DFT results

| compound | symmetry | case | theory | specific surface energy [J/m²] |
|---|---|---|---|---|
| Zr6CO2 | No. 162 | (0001)-oriented surface | r2SCAN meta-GGA | 1.60 |